calcite-type GaBO3 in R-3c (-3% biaxial strain in the (0001) plane) was studied in PBE0@PBE, where its calculated smallest direct gap equals 6.769 eV.